Calculated properties

RPBE on r2SCAN geometries gives the Co_Cu defect in CuAl2 (copper dialuminide) in I4/mcm (element-rich limits at μi = μi(pure element) or where a vacancy formation energy reaches zero, other compounds neglected) (remark: not checked against measurements) a defect formation energy of dissolved Co, Cu-rich chemical potentials, bulk Co reference of -0.67 eV and a defect formation energy of dissolved Co, Al-rich chemical potentials, bulk Co reference of -1.12 eV.
PBE0-D3(BJ) on r2SCAN+rVV10 geometries predicts that one CO molecule in amorphous silicon oxycarbide with 9% C and no H (modelled as Si42C10O64) (at one cell's lowest site, centred 3.41 Å from the nearest atom of the undisturbed glass, closest contact O to O 3.17 Å) (remark: not checked against measurements; the glass is a bond-switching model; for the intact gas, which may also react with the glass) has a solution energy (relative to the free gas, negative if bound) of -0.37 eV.
PBEsol on r2SCAN geometries gives Co on Ta's site in TaC in Fm-3m (rich limits set by the pure elements or spontaneous vacancies, ignoring other compounds) (remark: not checked against measurements) a defect formation energy of dissolved Co, Ta-rich chemical potentials, bulk Co reference of 2.73 eV and a defect formation energy of dissolved Co, C-rich chemical potentials, bulk Co reference of 2.30 eV.
r2SCAN+rVV10 on rescaled r2SCAN geometries gives interstitial I in Ir in Fm-3m (most stable site, I next to 6 Ir, I taken from I2 gas) (remark: not checked against measurements; the small cell strains the interstitial, raising its energy) a solution energy E_sol excluding zero-point energy of 12.72 eV and an E_sol incl. r2SCAN ZPE of 12.77 eV.
PBE0-D3(BJ) on r2SCAN+rVV10 geometries predicts that one Ar atom in organosilicate glass (SiCOH) with CH2 as a quarter of its bridges (modelled as Si32C16O48H32) (at one cell's lowest site, centred 2.85 Å from the nearest atom of the undisturbed glass, closest contact Ar to H 2.88 Å) (remark: not checked against measurements; the glass is a bond-switching model) has a solution energy (relative to the free gas, negative if bound) of -0.19 eV.
r²SCAN predicts that the Cu_i defect in Ti2N (dititanium nitride) in P4_2/mnm (remark: not checked against measurements) has a dissolution energy of Cu, referenced to bulk Cu of 3.39 eV.
r2SCAN on r2SCAN+rVV10 geometries gives one Cl2 molecule in hydrogenated amorphous silicon carbon nitride (SiCN:H) with 21 at.% H (model composition Si46N32C26H28) (site of lowest insertion energy in one supercell, nearest atom of the unperturbed glass 2.6 Å from its center, tightest contact Cl–H 2.38 Å) (remark: not checked against measurements; the glass is a bond-switching model; for the intact gas, which may also react with the glass) a solution energy (relative to the free gas, negative if bound) of -0.17 eV.
r2SCAN on r2SCAN+rVV10 geometries gives one Xe atom in B/P co-doped amorphous silica (3 B and 2 P per 14 Si, Si28B6P4O75 supercell) (site of lowest insertion energy in one supercell, nearest atom of the unperturbed glass 2.97 Å from its center, tightest contact Xe–O 3.24 Å) (remark: not checked against measurements; the glass is a bond-switching model) a solution energy (relative to the free gas, negative if bound) of 0.10 eV.